DFT results

adsorbate-free Cu(111) surface, ordered monolayer of the phosphonic acid C12H11O3P (R-PO(OH)2 → RPO3H* + ½ H2, R = biphenyl-4-yl), surface density 5.21 molecules per nm², 2 in each cell | optB88-vdW on rev-vdW-DF2 geometries (remark: not checked against measurements; noisy by about 0.05 eV) | work function of the uncoated surface 5.08 eV
adsorbate-free Mo(110) surface, ordered monolayer of the thiol C18H38S (R-SH → RS* + ½ H2, R = octadecyl), surface density 4.77 molecules per nm², 1 in each cell | optB88-vdW on rev-vdW-DF2 geometries (remark: not checked against measurements; noisy by about 0.05 eV) | work function of the uncoated surface 4.85 eV